DFT results

At the HSE06 hybrid DFT level, a neutral vacant iron site in Fe4AlSi3 (P4/mmm) (relative to the pure elements, supercell of 32 atoms) (remark: doubtful: it includes the strain energy of another functional's geometry) shows a defect formation energy of 1.40 eV.
At the DFT (PBEsol) level, a neutral interstitial hydrogen atom in Hf2NbAl (Cmcm) (relative to the pure elements, supercell of 32 atoms) shows a defect formation energy of -0.26 eV.
According to SG4, a neutral Sn-on-Mg antisite (5-fold site) in SrMg2Sn2 (P4/nmm) (30-atom cell, from the pure elements) (remark: doubtful: it includes the strain energy of another functional's geometry) has a defect formation energy of 0.54 eV.
At the vdW-DF level, a (001)-oriented surface of Lu2TiO5 (Cmcm) (thickness t = 5.1 Å) shows an ionization energy of 4.26 eV.